Calculated properties

NaF (F-43m); TDDFT on the F centre (PBE0, in an embedded cluster); mean energy of the F centre's absorption band by TDDFT: 3.38 eV; photon energy of the lowest part of the F centre's band by TDDFT: 3.38 eV; splitting of the F centre's band by TDDFT: 0.00 eV
Cs2CaCl4 (I4/mmm); TDDFT on the F centre (PBE0, in an embedded cluster); mean energy of the F centre's absorption band by TDDFT: 2.22 eV; photon energy of the lowest part of the F centre's band by TDDFT: 2.096 eV; splitting of the F centre's band by TDDFT: 0.37 eV